Simulation summary

SrNaB12 in Fm-3m was studied in DFT-r2SCAN, where its field gradient Vzz (Na) equals 0.00 ×10²¹ V/m², its field gradient Vzz (Sr) equals 0.00 ×10²¹ V/m², its field gradient Vzz (B) equals -1.53 ×10²¹ V/m², its field gradient's asymmetry (B) equals 0.06, its quadrupole coupling size (B) equals 1.50 MHz and its highest NQR line (B) equals 0.752 MHz.
K2Ag2Te3 in Cmcm was studied in r2SCAN+rVV10, where its field gradient Vzz (Ag) equals -3.73 ×10²¹ V/m² and its field gradient's asymmetry (Ag) equals 0.95.
CoMgB4 in Pbam was studied in DFT-r2SCAN, where its field gradient Vzz (Mg) equals -0.42 ×10²¹ V/m², its field gradient's asymmetry (Mg) equals 0.09, its quadrupole coupling size (Mg) equals 2.02 MHz, its highest NQR line (Mg) equals 0.604 MHz, its field gradient Vzz (Co) equals 8.06 ×10²¹ V/m² and its field gradient's asymmetry (Co) equals 0.25.
Cs3Li2UBr9 in P-3m1 was studied in r2SCAN+U, where its field gradient Vzz (Li) equals 0.117 ×10²¹ V/m², its field gradient's asymmetry (Li) equals 0.00, its quadrupole coupling size (Li) equals 0.113 MHz and its highest NQR line (Li) equals 0.057 MHz.